Simulation summary

Q: What does r2SCAN give for V_O + F near the interface of a-Al2O3 on a-In3GaZn2O8 (depth in a-In3GaZn2O8 = 1.3 Å, relative to interface 1) (remark: one site in one model; a nearby site is lower; a lower state of another sort isn't counted; a lower structure may be missing; not checked against measurements)?
A: The energy released on binding a free F atom, with the Fermi level at the valence-band maximum of amorphous In3GaZn2O8 is 3.96 eV, the detachment energy of fluorine as a free atom when the Fermi level lies at midgap of amorphous In3GaZn2O8 is 4.55 eV and the binding energy of F relative to a free F atom (positive if bound), Fermi level at the CBM of amorphous In3GaZn2O8 is 5.14 eV.

Q: What does HISS give for N on O's site in amorphous InGaZnO4 of low density (4.75 g/cm³) (at an O site originally bonded to Ga at 1.88 Å, Zn at 2.01 Å, In at 2.26 Å, In at 2.45 Å) (remark: a learned potential made the glass; not checked against measurements, and a related check on crystals missed; one site in one model)?
A: The transition level (+/−) below E_c is 0.99 eV and the transition level (+/−) above E_v is 2.41 eV.

Task: estimate the r2SCAN+rVV10//rev-vdW-DF2 result for CCHC(C)O* → CHC* + CCO* on Ru(10-11) (remark: not checked against measurements).
Answer: ΔE_r (each adsorbed species calculated separately) -0.42 eV

Q: What does PBEsol + spin-orbit coupling + Landauer transport give for the Σ33 (118)[1-10] symmetric tilt grain boundary in bcc Ta (remark: the same calculation in r2SCAN missed its lab check)?
A: The area-normalized resistance is 0.614 fΩ m², the mean reflection coefficient for electrons is 52.6 % and the areal Landauer conductance is 0.8566 ×10¹⁵ S/m².

Q: What does optB88-vdW//rev-vdW-DF2 give for the reaction BCl2* → BCl* + Cl* on Mo(111) (remark: not checked against measurements)?
A: The ΔE_r (each adsorbed species calculated separately) is -1.28 eV.

Q: What does r2SCAN-D4//ωB97X-D3(BJ) give for the gas-phase dissociative ionization e⁻ + CFI2 → CFI + I⁺ + 2 e⁻ (remark: not checked against measurements)?
A: The thermodynamic threshold energy at 0 K is 12.02 eV.

Task: estimate the HSE06 ΔSCF on r2SCAN+rVV10 geometries result for a Si atom (in C4H11OSi; bonded to O and 2 C, and to O of the surface) of the adsorbed product of the step O-H* + SiMe3(OEt) → O-SiMe2(OEt)* + CH4 on low-cristobalite SiO2 (101) facet terminated by single silanols at 4.9/nm² (adsorption density 0.61 nm⁻²) (remark: not checked against measurements; the product may have lower forms).
Answer: core-level Si 2p3/2 binding-energy shift (relative to Si bonded to O and 3 C in gaseous SiMe3(OEt)) 1.37 eV

Q: What does r2SCAN give for a Zn atom (bonded to 4 O; 1.94 Å from the defect) at an O vacancy (charge +2; the missing O was bonded to 1 Ga and 3 Zn; nearest metals Zn at 1.9 Å, Zn at 2.4 Å, Ga at 2.8 Å, Zn at 3.0 Å and Zn at 3.1 Å) in amorphous 1:3:6 indium-gallium-zinc oxide (remark: not checked against measurements; a learned potential made the glass; without the cell's charged background, about 0.2 eV higher per unit of positive charge; with the core hole its sign may differ)?
A: The initial-state zinc 1s core-electron binding energy minus its mean value in the film without defects is 0.56 eV and the initial-state zinc 1s core-electron binding energy minus that of the same atom without the defect is 0.31 eV.

Q: What does scalar-relativistic r2SCAN give for an isolated Cr⁰–Sr⁰ atom pair (lowest unrestricted SCF solution located)?
A: The expectation value of S² at a separation of 1.2 Å is 1.00, the expectation value of S² at a separation of 1.3 Å is 1.00, the expectation value of S² at a separation of 1.4 Å is 1.00, the expectation value of S² at a separation of 1.5 Å is 1.00, the expectation value of S² at a separation of 1.6 Å is 1.00 and the expectation value of S² at a separation of 1.8 Å is 6.16.

Q: What does transition-state theory on optB88-vdW//r2SCAN+rVV10 give for the reaction Si-H* + MoOF4 → Si-(MoOF4·H)* on 2×1-reconstructed Si(100) with both atoms of each dimer terminated by one H apiece (1.18 nm² periodic slab, gas held at 10 Pa) (remark: r2SCAN+rVV10 missed its lab check on sticking probabilities; an electron probably moves on adsorption; the product can fall back, so it assumes a further step that takes 1 s; with estimated vibrations)?
A: The log10 of net reaction events per site per second at 150 °C, disregarding competing reactions is -11.7, the log10 of net reaction events per site per second at 250 °C, disregarding competing reactions is -11.9, the log10 of net reaction events per site per second at 350 °C, disregarding competing reactions is -12.0 and the log10 of net reaction events per site per second at 450 °C, disregarding competing reactions is -12.1.

Task: estimate the r2SCAN result for P substituting for Sc at the Σ3 (112)[1-10] symmetric tilt grain boundary in L12 Al3Sc (0.61 solute atoms per nm²).
Answer: minimum P-Sc distance 2.70 Å, minimum P-Al distance 2.74 Å, Bader charge on the phosphorus solute -1.72 e and GB expansion along the plane normal, referenced to the clean GB 0.01 Å

Q: What does ωB97M-V//ωB97X-D3(BJ) give for removal of one neutral chlorine atom from gaseous ReOCl⁻ to leave ReO⁻ (remark: not checked against measurements)?
A: The ΔE_diss(0 K) is 5.26 eV.

Task: estimate the PBE0-D3(BJ) result for the gas-phase reaction CrO2Et2 → CrO2Et + Et.
Answer: bond dissociation enthalpy at 298 K 172.4 kJ/mol and ΔrS(298 K, 1 bar) 191 J/(mol K)

Q: What does r2SCAN give for an O atom (bonded to 1 In, 2 Ga and 1 Zn; to 2 Ga and 1 Zn without the defect; 3.84 Å from the defect) at an O vacancy (charge +2; the missing O was bonded to 2 In and 1 Zn; nearest metals In at 2.1 Å, In at 2.4 Å, Zn at 2.7 Å, Ga at 3.1 Å and Zn at 3.4 Å) in amorphous 2:1:2 indium-gallium-zinc oxide (remark: such values missed their lab check; a learned potential made the glass)?
A: The ¹⁷O quadrupole coupling constant (C_Q) is 2.53 MHz and the asymmetry parameter η of the electric field gradient tensor is 0.32.

Task: estimate the r2SCAN result for oxygen-doped wurtzite Al0.75Sc0.25N (6.25% of the anion sites) with 2.08% compensating cation vacancies ((0001) film, -1% biaxial strain, one Al35Sc12N45O3 SQS, single-domain) (remark: the same calculation in r2SCAN+rVV10 missed its lab check).
Answer: effective thin-film piezoelectric coefficient d33,f (substrate-clamped, along the surface normal) 6.29 pm/V

Q: What does HSE06 on r2SCAN geometries give for a Zn atom (neighbours O at 1.98, 1.99 and 2.01 Å; H at 1.67 Å; nearest metal Zn at 2.73 Å; 1.67 Å from the defect) at an O vacancy holding one H (charge +1; as H on metal; the missing O was bonded to 1 In, 1 Ga and 2 Zn; nearest metals Zn at 1.9 Å, Zn at 1.9 Å, In at 2.3 Å, Ga at 2.9 Å and Ga at 3.6 Å) in amorphous 1:1:2 indium-gallium-zinc oxide (remark: such values missed their lab check; a learned potential made the glass)?
A: The electric quadrupole interaction constant C_Q(⁶⁷Zn) is 23.4 MHz and the asymmetry parameter η of the electric field gradient tensor is 0.28.

Q: What does RPBE//r2SCAN+rVV10 give for the reaction Zr* + F* + SiBr4(g) → ZrBr* + SiFBr3(g) at a top Zr atom (originally bonded to already come out onto the surface, 6.4 Å from its site, and has 6 F) on fluorinated m-ZrO2(-111) with 18.0 F/nm² (1.33 nm² cell of a rebuilt version of the surface) (remark: not checked against measurements; a state may be metastable; the surface has many rebuilt forms, and lower ones may exist; the surface is metastable, as it has a lower form)?
A: The ΔE of ligand uptake is -0.11 eV.

Task: estimate the r2SCAN+rVV10 result for zinc blende GaN with Zn on 8.33% of the cation sites and Nb on 4.17% of the cation sites (stress-free, one quasi-random Ga42Zn4Nb2N48 cell) (remark: not checked against measurements).
Answer: a-axis length 4.514 Å

Task: estimate the harmonic transition-state theory on RPBE//rev-vdW-DF2 result for the reaction Ni(iPr-amd)2* → Ni(iPr-amd)* + iPr-amd* on Al/Ni-terminated NiAl(110) (iPr-amd: N,N'-diisopropylacetamidinate) (remark: the barrier may be far too high, as the path may not begin at the reactant's lowest pose; only an estimate, as no saddle converged; the reactant is unbound in this method, so this means little).
Answer: lg(k_fwd/s⁻¹) at 200 °C 1.0, lg(k_fwd/s⁻¹) at 300 °C 3.2 and lg(k_fwd/s⁻¹) at 400 °C 4.7

Task: estimate the r2SCAN result for the (32-52) twin boundary in MoP of WC structure type (remark: not checked against measurements).
Answer: grain boundary formation energy 1.686 J m⁻² and grain boundary excess volume per unit area 0.22 Å

Task: estimate the PBE0-D3(BJ) result for the gas-phase reaction WCl2(OH)4 → WCl(OH)4 + Cl.
Answer: interatomic distance from tungsten to the chlorine atom of the leaving ligand in the reactant 2.403 Å, total Wiberg-Mayer bond order to the leaving ligand 0.68, k_rel (relaxed force constant) of the bond undergoing dissociation 140 N/m, QTAIM charge of the leaving ligand in the reactant -0.61 e and electronic dissociation energy to unrelaxed fragments 376 kJ/mol

Task: estimate the detailed balance with unit sticking on r2SCAN+rVV10//rev-vdW-DF2 result for SiCl3N(CH3)2/C54-TiSi2(131) (Si/Ti-terminated, axis convention a < b < c) (remark: the same calculation in rev-vdW-DF2 missed its lab check on binding energies).
Answer: log10 of the rate constant for desorption in s⁻¹ at 200 °C 5.7, log10 of the rate constant for desorption in s⁻¹ at 300 °C 7.9 and log10 of the rate constant for desorption in s⁻¹ at 400 °C 9.4

Q: What does a collision-limit estimate on CCSD(T)//PBE0-D3(BJ) give for the gas-phase reaction VHCl3 → VCl3 + H (remark: not checked against measurements; the program warned about an electronic state)?
A: The upper-limit estimate of log10(k_∞ / s⁻¹) at T = 200 °C is -6.1, the upper-limit estimate of log10(k_∞ / s⁻¹) at T = 300 °C is -2.3 and the upper-limit estimate of log10(k_∞ / s⁻¹) at T = 400 °C is 0.5.

Q: What does harmonic transition-state theory on RPBE//rev-vdW-DF2 give for the decomposition of surface-bound CHCHCHCHC to surface-bound CHCCHCHC and hydrogen adatom on Ni(111)?
A: The lg(k_fwd/s⁻¹) at 200 °C is 7.0, the lg(k_fwd/s⁻¹) at 300 °C is 8.2, the lg(k_fwd/s⁻¹) at 400 °C is 9.0 and the log10 k_b (s⁻¹ per site, unit coverages) at 300 °C is 4.4.